Calculated properties

Formula & Symmetry & Case & Method & Remark & Result \\
\hline
antiparallel bilayer of CdI2-type ZnBr2 on ZrSe2 in AbC CbA stacking & - & site order bottom to top, uppercase = anion, coherently strained layers & HSE06-D3(BJ) on r2SCAN+rVV10 geometries & not checked against measurements; sensitive to the layer spacing, which this method didn't relax & energy relative to AbC AcB stacking 95.82 meV per unit cell \\
a-HfO2 on a-In2O3 & - & O atom (bonded to 3 In at 2.04 to 2.30 Å; 3.7 Å from the defect's centre; 4.1 Å into the amorphous In2O3 from the interface) at an O vacancy with 2 N in place of 2 O beside it (charge +3; spin moment 1 μB; 1.0 Å into the amorphous In2O3 from the interface) in a stack & r2SCAN ΔSCF on HSE06 geometries & atoms' shifts narrowly missed their lab check; one small model of the interface; the mean of any spin-split line; includes a wider rearrangement of the stack; an unsure alignment; atoms move off their sites; the defect has rebonded away from its first site & core-level O 1s binding-energy shift (relative to the same atom without the defect) 0.31 eV \\
MgO & Fm-3m & B on Mg's site next to F on O's site, charge +2, Cs symmetry, local vibrational mode: the 2nd highest of 4 & HSE06 at r2SCAN's lattice & its lab check passed, but had no case like this & harmonic wavenumber 1180 cm-1 \\
θ-Al2O3 & C2/m, monoclinic & Al-site Mg (Mg_Al), 6-fold O-coordinated Al site, mean distance 1.93 Å, total magnetic moment 1 μB for q = 0 and 0 μB for q = -1 & HISS & from an extrapolated curve; such barriers missed their lab check, and real ones can be far lower & classical capture barrier from the configuration-coordinate curves (hole capture at charge -1) 0.01 eV; Marcus capture barrier (hole capture at charge -1) 0.02 eV \\
Ru(CO)5(g) + 2 Al(C2H5)3(g) → RuAl2(s) + 6 C2H4(g) + 5 CO(g) + 3 H2(g) & - & - & ωB97M-V with measured sublimation enthalpies and rev-vdW-DF2's formation energy of the solid & this method missed its lab check & reaction enthalpy at 298 K 4.46 eV \\
a P vacancy near the interface of HfO2 on In-terminated InP(001) & - & 2.0 Å into the InP from interface 2, the lower cation-terminated (001) face of InP against HfO2, at a site bonded to 4 In & HSE06 & one site in one model & net spin moment (charge state -2) 1 μB; shortest distance across the vacancy, In-In (charge state -2) 3.07 Å; largest Hirshfeld spin of one atom, on In (charge state -2) 0.31 μB \\
inward-diffusion transition state of N at the Si-terminated tetragonal WSi2(112) surface & - & 9.7 atoms of N per nm² adsorbed (8 per cell), weakest-bound atom between its most favourable site at most 2.15 Å below the surface and its most favourable site 2.15–4.3 Å below, the others remaining on the surface & rev-vdW-DF2 & the layer reconstructs the surface, and other reconstructions may be lower & vibrational frequency of N in the fixed host (lower of two modes across the path) 484 cm⁻¹; vibrational frequency of N in the fixed host (higher of two modes across the path) 841 cm⁻¹ \\
aqueous OH⁻ attack on the Si-H bond of the H-rich nitride or polysilazane model cluster SiH(NH2)2-H & - & 3 extra explicit H2O, [etchant] = 1 M, associative alternative to the lowest pathway found & LC-ωPBE-D3(BJ)/SMD//B3LYP-D4 & this method missed its lab check & Gibbs energy barrier at 25 °C (largest rise from the reactants or any minimum reached first) 70.4 kJ/mol \\
the reaction Al(iPr-amd)* → Al* + iPr-amd* on Al-terminated Ni2Al3(10-11) & - & iPr-amd: N,N'-diisopropylacetamidinate & optB88-vdW//rev-vdW-DF2 & the same calculation in rev-vdW-DF2 missed its lab check; DFT didn't follow the whole path & activation barrier from the adsorbed reactant 0.88 eV \\
SiH2I adsorbed on a PtSi(011) slab (axes b < a < c), Si-terminated and precovered with 15.8 Si per nm² & - & slab cell with a surface area of 1.58 nm² & RPBE//rev-vdW-DF2 & the same calculation in rev-vdW-DF2 missed its lab check on clean surfaces; the surface itself rearranges; the layer rearranges into a lower form than its reference; the search may have missed a lower arrangement of the layer & formation energy (against SiH4(g), HI(g) and H2(g)) -1.09 eV; change in adsorption energy from the clean surface (positive if weaker) 0.14 eV \\
H2O* → OH* + H* on Cp-precovered Mo(321) (2.4 Cp/nm²) & - & slab cell with a surface area of 1.67 nm² & rev-vdW-DF2 & this method missed its lab check on clean surfaces' barriers; the layer has a lower arrangement that the search missed; any barrier to entering the layer is left out & energy of the transition state relative to the gas-phase reactant -0.23 eV \\
a Si vacancy with added H near the interface of amorphous SiO2 on amorphous InGaZnO4 & - & 1.8 Å into the amorphous SiO2 from interface 1 & r²SCAN & one site in one model; includes a wider rearrangement of the stack; a broken-symmetry spin state; not checked against measurements & binding energy (positive if bound) relative to a free H atom (charge +2 before and after) 4.40 eV \\
(2×1)-reconstructed Si0.5Ge0.5(100) with each dimer atom capped by a single H & - & C atom (in C6H18AlN3; bonded to 3 H and N; C-N 1.46 Å; one of 4 alike) of reacted Al(NMe2)3 (inserted into a surface Ge-Si bond), surface coverage 0.82 nm⁻² & PBEsol ΔSCF on r2SCAN+rVV10 geometries & not checked against measurements; one random arrangement of the alloy; other products may be lower & core-level C 1s binding-energy shift (relative to C bonded to 3 H and N in gaseous Al(NMe2)3) -1.31 eV \\
H_O-doped rutile-type GeO2 (P42/mnm) at 2.08% O-site occupancy (1.5×10^21 cm^-3) & - & periodic dopants in charge state q = 0, undoped lattice parameters from r2SCAN, w/o SOC & LAK on r2SCAN geometries & not checked against measurements & spectral weight kept by the unfolded band (at the Fermi surface) 52 %; share of the band on H (at the Fermi surface) 0.8 %; share of the band on the replaced atom before doping (at the Fermi surface) 0.9 % \\
β-Ga2O3 & C2/m & Be on Ga's site next to Cl on O's site, charge +1, spin 1/2, on the Ga site with 4 O at a mean 1.84 Å and the O site with 3 Ga at a mean 1.91 Å, about C1 symmetry, nucleus: Ga with 4 O at 1.82 to 1.94 Å, 1.94 Å from the atom with the most spin & r2SCAN on HSE06 geometries & the isotropic part lacks core polarization; in a test radical the isotropic part was over 25% off the all-electron value & isotropic ⁶⁹Ga hyperfine coupling a -60.3 MHz; axial ⁶⁹Ga hyperfine coupling b (A∥ = a + 2b) 1.23 MHz \\
amorphous Ga-Zn oxide (Ga:Zn = 1:2) & - & Zn atom (bonded to 4 O; 3.98 Å from the defect) at an O vacancy holding two H (charge 0; as two H on metals; the missing O was bonded to 1 Ga and 3 Zn; nearest metals Ga at 1.7 Å, Zn at 2.2 Å, Zn at 2.4 Å, Zn at 2.5 Å and Zn at 3.3 Å) & HSE06 on r2SCAN geometries & such values missed their lab check; a learned potential made the glass; includes a lasting rearrangement of the glass; the sign means little, as η is near 1 & quadrupole coupling C_Q of ⁶⁷Zn 12.3 MHz \\
polar orthorhombic (Pca21) HfO2 with Y on 6.25% of the cation sites and compensating vacancies on 1.56% of the O sites & - & in-plane lattice fixed to the polar phase's (111) plane at -2% biaxial strain, most stable orientation of this phase, one Hf30Y2O63 special quasirandom structure & r²SCAN & not checked against measurements & shortest edge of the pseudocubic cell 5.023 Å; middle edge of the pseudocubic cell 5.057 Å; longest edge of the pseudocubic cell 5.211 Å \\
slab model of the orthorhombic Pca21 ZrO2 (111) surface (free-standing, 3 cation layers) & - & polar axis: c, cell area: 46 Å², adsorbed H2O: 4 per face, H⁺ moved from positive to negative face: 1 & r2SCAN+rVV10 & not checked against measurements & change from the bulk in the spacing between cation layers 2 and 3 (counted from the polarization's positive face) -0.5 % \\
cubic Cu & Fm-3m, cubic & freestanding 1.14-nm-thick (110)-oriented thin film, thickness: 9 atomic layers, top-side adsorbate: ordered H at 5.5 atoms/nm², temperature: 300 K, transport direction: [001] & r²SCAN & not checked against measurements & ballistic conductance per width (Fermi level shifted by -0.2 eV) 9.95 G₀/nm; ballistic conductance per width (Fermi level shifted by -0.1 eV) 11.1 G₀/nm; ballistic conductance per width (Fermi level shifted by +0.1 eV) 11.0 G₀/nm; ballistic conductance per width (Fermi level shifted by +0.2 eV) 11.5 G₀/nm \\
aqueous-phase rupture of the Si–O linkage by H2O in aluminum silicate modeled as the cluster SiF3-OAl(OH)2(H2O) & - & pure water, 3 explicit water molecules added, via the associative pathway & ωB97M-V/SMD//B3LYP-D4 & this method missed its lab check; the change with temperature is unreliable; the metal has fewer neighbors than in many solids, so may react far more easily than its film; the metal may hold too few waters; forms with a further bridge, which can be much lower, were left out & Gibbs energy barrier at 80 °C (largest rise from the reactants or any minimum reached first) 42.2 kJ/mol; log10 of the Eyring rate per bond in s⁻¹ (80 °C, in pure water) 6.6; Gibbs energy barrier at 160 °C (largest rise from the reactants or any minimum reached first) 52.1 kJ/mol; log10 of the Eyring rate per bond in s⁻¹ (160 °C, in pure water) 6.7 \\
am-InGaZnO4 & - & O atom (bonded to 2 In, 1 Ga and 1 Zn; 2.59 Å from the defect) at an O vacancy (charge +2; the missing O was bonded to 2 Ga and 1 Zn; nearest metals Zn at 2.1 Å, Ga at 2.4 Å, Zn at 2.9 Å, Ga at 2.9 Å and In at 3.1 Å) & r²SCAN & not checked against measurements; a learned potential made the glass; without the cell's charged background, about 0.2 eV higher per unit of positive charge; with the core hole its sign may differ & initial-state O 1s binding-energy shift (relative to its element's mean in the defect-free film) 0.57 eV; initial-state O 1s binding-energy shift (relative to the same atom without the defect) 0.19 eV \\
non-crystalline Ga-Zn oxide of metal composition Ga:Zn = 1:5 & - & O atom (neighbours Ga at 1.89 Å (which has 4 O), Zn at 1.92 Å (3 O), Zn at 2.06 Å (4 O), Zn at 2.29 Å (4 O); 2.72 Å from the defect) at an O vacancy (charge +2; the missing O was bonded to 1 Ga and 3 Zn; nearest metals Zn at 2.0 Å, Zn at 2.4 Å, Zn at 2.6 Å, Ga at 2.6 Å and Zn at 3.0 Å), 1 eV smearing, energy calibration from the experimental ZnO peak position & LAK with a full core hole on r2SCAN geometries & not checked against measurements; a learned potential made the glass & peak cross-section of the O K-edge absorption (1st of 2 peaks) 1.21 Mb; peak cross-section of the O K-edge absorption (2nd of 2 peaks) 0.48 Mb \\
amorphous Ga-Zn oxide (Ga:Zn = 5:1) & - & Ga atom (bonded to 5 O; to 4 O without the defect; 3.32 Å from the defect) at interstitial H (charge -1; as a hydroxyl; nearest metals Ga at 2.2 Å, Zn at 2.5 Å, Ga at 2.5 Å, Ga at 2.7 Å and Ga at 3.1 Å) & r²SCAN & not checked against measurements; a learned potential made the glass; metals trap two of the electrons; includes a lasting rearrangement of the glass; without the cell's charged background, about 0.2 eV higher per unit of positive charge; with the core hole its sign may differ & initial-state Ga 1s binding-energy shift (relative to its element's mean in the defect-free film) -0.27 eV; initial-state Ga 1s binding-energy shift (relative to the same atom without the defect) -0.28 eV \\
Si & - & complex of substitutional Bi and an interstitial N atom (Bi_Si–N_i), spin-polarized, total moment 0 μB at charge state +2 and 1 μB at charge state +1 & HISS & such values missed their lab check & relaxation energy (charge +2, from the geometry of charge +1) 0.19 eV; Huang Rhys factor (charge +2, from the geometry of charge +1) 8.1; effective phonon energy (charge +2, along the +2/+1 configuration coordinate) 23 meV; relaxation energy (charge +1, from the geometry of charge +2) 0.13 eV; Huang Rhys factor (charge +1, from the geometry of charge +2) 5.4; effective phonon energy (charge +1, along the +2/+1 configuration coordinate) 23 meV \\
SiF3CH3 adsorbed on Si-terminated HfSi(210) (axes b < c < a) & - & - & rev-vdW-DF2 & - & shortest bond from adsorbate F to surface Hf 2.38 Å; C-H bond length within the adsorbate 1.10 Å; C-Si bond length within the adsorbate 1.83 Å; longest Si-F bond length within the adsorbate 1.63 Å \\
(La, Sc) co-doped Ruddlesden-Popper Sr4Ti3O10 (1 La on Sr sites and 1 Sc on Ti sites per 2 formula units) & - & lowest-energy configuration found, zero stress, SG P1, ideal RP-cell axes a ≤ b & PBEsol & the same calculation in r2SCAN+rVV10 missed its lab check; the Ruddlesden-Popper cell can't hold tilts that may lower it; the cell is polar, so this may be a frozen ferroelectric's response & soft-mode frequency along a 94 cm-1; soft-mode frequency along b 126 cm-1; soft-mode frequency along c 182 cm-1; soft-mode share of the ionic permittivity along a 0.14; soft-mode share of the ionic permittivity along b 0.13; soft-mode share of the ionic permittivity along c 0.12 \\
C on Ga's site with added H near the interface of Al2O3 on GaN(0001) & - & in the GaN, 3.3 Å away from interface 1 with Al2O3, gallium face (0001) & HSE06 & one site in one model; the passivant doesn't stay bonded at the defect & net spin moment (charge state +2) 0.00 μB \\
orthorhombic ZrSi2 & Cmcm, orthorhombic & unsupported Ø 0.93 nm nanowire with [100] axial orientation, made, 15 atoms per unit cell, composition Zr5Si10, T = 300 K, transport along the wire axis & PBEsol on rescaled r2SCAN geometries & not checked against measurements; partly reconstructed from the ideal cut; its moments gain little, and may vanish with more k-points & ballistic conductance (Fermi level shifted by -0.2 eV) 3.89 G₀; ballistic conductance (Fermi level shifted by -0.1 eV) 2.70 G₀; ballistic conductance (Fermi level shifted by +0.1 eV) 3.18 G₀; ballistic conductance (Fermi level shifted by +0.2 eV) 3.36 G₀ \\
monoclinic HfO2 & P21/c & La on Hf's site next to interstitial H, in its lowest form at each charge & HSE06 & not checked against measurements & transition level above valence band (+1/0) 0.51 eV; pressure coefficient of the transition level's height above the valence band (+1/0) 1 meV/GPa; pressure coefficient of the transition level's depth below the conduction band (+1/0) -1 meV/GPa \\
pristine Al(111) & - & surface Al atom (bonded to H and 7 Al; 0.1 Å below the adsorbate-free surface's top heavy atom) beside the adsorbed product of the step Et* → CH2=CH2* + H* (earlier: Et is adsorbed alone), surface coverage 0.91 nm⁻² & r2SCAN ΔSCF on r2SCAN+rVV10 geometries & its lab check passed, but had no case like this; the product may have lower forms & core-level Al 2p3/2 binding energy (from the Fermi level, calibrated to one measured line) 72.66 eV; core-level Al 2p3/2 binding-energy shift (relative to the substrate's own line) 0.01 eV; initial-state part of the Al 2p3/2 shift (relative to the substrate's own line) 0.14 eV; final-state (screening) part of the Al 2p3/2 shift (relative to the substrate's own line) -0.13 eV \\
GaP & - & complex of P-site O and an interstitial H atom (O_P–H_i), q = +1, S = 1/2, approximate Cs symmetry & DD-PBE0 on HSE06 geometries & this charge is never the stable one & net spin on all the Ga atoms 0.44 electrons; net spin on all the H atoms 0.23 electrons; net spin on all the O atoms 0.07 electrons; net spin on all the P atoms 0.26 electrons \\
Ge(111), with one H on each top Ge atom, after adsorbing 14.4 O per nm² & - & removal of one surface atom as GeH(g), 1.25 nm² cell & HSE06//r2SCAN+rVV10 & not checked against measurements; a rebuilt layer, which a real surface needn't reach; an upper bound & removal energy (at the easiest site found, with any ligands taken from the surface) 4.37 eV \\